- VBa2F8 in No. 12: r2SCAN+U calculated electronic band gap 1.35 eV
- SnMnRb2S4 in No. 82: r2SCAN+rVV10 calculated electronic band gap 1.81 eV
- TaAmF7 in No. 11: HSE06 calculated electronic band gap 1.23 eV
- PdSeICl in P-1: HSE06 calculated electronic band gap 1.39 eV
- CoEuNaH6 in No. 216: HSE06 calculated electronic band gap 1.45 eV
- AlCe3S6 in No. 36: HSE06 calculated electronic band gap 2.75 eV
- KNiAu3C6N6 in No. 149: HSE06 calculated electronic band gap 2.87 eV
- AuSe2Br in No. 8: HSE06 calculated electronic band gap 0.08 eV
- C16H6F4N4 in P21/c: HSE06 calculated electronic band gap 3.53 eV
- MgCu2Se2 in No. 58: HSE06 calculated electronic band gap 1.12 eV
- C8H24AsGaSi2 in No. 2: HSE06 calculated electronic band gap 5.06 eV
- Sr4BiNTe in Cmcm: HSE06 calculated electronic band gap 1.16 eV
- SnCuSc in No. 216: HSE06 calculated electronic band gap 0.00 eV
- Pt4Ni5Fe4 in No. 87: HSE06 calculated electronic band gap 0.00 eV
- AgS2O6F2 in No. 2: r2SCAN+rVV10 calculated electronic band gap 0.81 eV
- C6H16Cl6N4O4Re in P-1: HSE06 calculated electronic band gap 3.11 eV
- In2Rh4NiFe in No. 123: HSE06 calculated electronic band gap 0.00 eV
- Tm2HoRb3S6 in No. 12: HSE06 (remark: 4f levels left out) calculated electronic band gap 3.23 eV
- Os2ScK3O9 in No. 164: HSE06 calculated electronic band gap 0.00 eV
- K2DyCO7P in No. 11: r2SCAN (remark: 4f levels left out) calculated electronic band gap 5.09 eV
- IrCo3Sb12 in No. 148: r2SCAN calculated electronic band gap 0.18 eV
- MgY2Sb4 in No. 115: r2SCAN+rVV10 calculated electronic band gap 0.00 eV
- Ta4CuSe8 in No. 194: r2SCAN calculated electronic band gap 0.00 eV
- C2H12CuN8O8 in No. 15: HSE06 calculated electronic band gap 3.04 eV